First-principles data

zinc phosphorus triselenide (space group R-3), (10-14) face, Se (out of ZnSe<sub>2</sub>) termination above ZnSe (out of ZnSe<sub>2</sub>) and P, from the bulk band edges by r2SCAN+rVV10 → electron affinity 4.2 eV
Ba8Al10O5(BO3)12 (space group P-1), (001) surface, ending in 2 Ba over O6B, from the bulk band edges by r2SCAN → electron affinity -0.4 eV
MgSiAsP (space group Cc), (001) face, a half-occupied layer of AsP termination above MgSi, from the bulk band edges by HSE06 → electron affinity 4.1 eV
C<sub>10</sub>H<sub>18</sub>N<sub>2</sub>O<sub>7</sub> (space group Pc), (010) face, a half-occupied layer of H termination above HO (out of CHO), H (out of CH), CH, CH (out of CH<sub>2</sub>), C (out of CH<sub>3</sub>), H, O, C (out of CON), ON (out of CON), 3 H (out of CH<sub>3</sub>), H (out of CH<sub>2</sub>), C (out of CH), C (out of CHO), H, a half-occupied layer of H and H, from the bulk band edges by r2SCAN+rVV10 → electron affinity 1.4 eV
HfSe3 (space group P21/m), (10-1) surface, ending in half a plane of Se over Hf, half a plane of Se and Se, from the bulk band edges by HSE06 → electron affinity 4.5 eV
strontium dihydroxide (space group Pnma), (001) face, OH termination above H, O and Sr, from the bulk band edges by r2SCAN → electron affinity 1.5 eV
Be<sub>2</sub>BO<sub>3</sub>F (space group R-3c), (0001) face, a half-occupied layer of F termination above Be, from the bulk band edges by r2SCAN → electron affinity 3.4 eV
Ag<sub>2</sub>BaGeS<sub>4</sub> (space group I-42m), (001) face, a half-occupied layer of Ag termination above 2 S, from the bulk band edges by HSE06 → electron affinity 3.7 eV
CeTl<sub>2</sub>P<sub>2</sub>S<sub>7</sub> (space group P2<sub>1</sub>/c), (001) face, TlS termination above P, from the bulk band edges by r2SCAN+rVV10 → electron affinity 4.0 eV
In<sub>2</sub>BiS<sub>4</sub> (space group P4/nnc), (110) face, a half-occupied layer of Bi termination above S, from the bulk band edges by r2SCAN+rVV10 → electron affinity 3.2 eV
TmNaS<sub>2</sub> (space group R-3m), (10-14) face, S termination above NaTm, from the bulk band edges by r2SCAN (remark: 4f levels left out) → electron affinity 2.8 eV
holmium ferrite (space group Pnma), (001) face, 2 O termination above O, from the bulk band edges by HSE06 (remark: 4f levels left out) → electron affinity 2.9 eV
Y<sub>15</sub>GdO<sub>24</sub> (space group C2), (110) face, YO<sub>3</sub> termination above 2 Y, from the bulk band edges by HSE06 → electron affinity 0.2 eV
YGd<sub>3</sub>O<sub>6</sub> (space group R-3), (21-34) face, GdO<sub>2</sub> termination above Gd, from the bulk band edges by HSE06 → electron affinity 0.3 eV
Rb<sub>2</sub>SiAs<sub>2</sub> (space group Ibam), (110) face, Rb termination above As, from the bulk band edges by HSE06 (remark: The ionisation energy lies outside the usual range, so it may be wrong) → electron affinity 0.2 eV
Cu<sub>2</sub>BaS<sub>2</sub> (space group Pnma), (001) face, CuS termination above Cu, from the bulk band edges by HSE06 → electron affinity 2.7 eV
Nb<sub>2</sub>Ni<sub>4</sub>O<sub>9</sub> (space group Pbcn), (100) face, Ni<sub>2</sub>O<sub>2</sub> termination above O, from the bulk band edges by HSE06 → electron affinity 2.7 eV
MoNaK<sub>2</sub>F<sub>6</sub> (space group Fm-3m), (210) face, a half-occupied layer of K<sub>2</sub>F<sub>2</sub> termination above NaMoF<sub>4</sub>, from the bulk band edges by r2SCAN+U → electron affinity 0.0 eV
caesium tetrachloroaluminate (space group Pnma), (100) face, Cl termination above Cs, from the bulk band edges by HSE06 → electron affinity 1.0 eV
SmBO3 (space group P-1), (010) surface, ending in O over O and Sm, from the bulk band edges by r2SCAN (remark: 4f levels left out) → electron affinity 0.4 eV
rorisite (calcium chlorofluoride) (space group P4/nmm), (103) face, CaCl termination above F, from the bulk band edges by r2SCAN → electron affinity 1.1 eV
Al<sub>2</sub>Fe<sub>3</sub>Si<sub>3</sub> (space group P-1), (001) face, Si termination above Fe, from the bulk band edges by r2SCAN → electron affinity 4.1 eV
KCu<sub>2</sub>S<sub>2</sub>O<sub>10</sub>H<sub>2</sub> (space group C2/m), (20-1) face, O termination above SO and H, from the bulk band edges by HSE06 → electron affinity 7.5 eV
ordered Mg<sub>0.5</sub>Cd<sub>0.25</sub>Zn<sub>0.25</sub>S (space group I-42m), (110) face, S termination above 2 Mg, from the bulk band edges by r2SCAN → electron affinity 3.4 eV